Calculated properties

monoclinic CaLa2S4Y (space group P2/m) was studied in DFT (r2SCAN), where its resistivity times mean free path along worst axis equals 19.5 ×10⁻¹⁶ Ω m².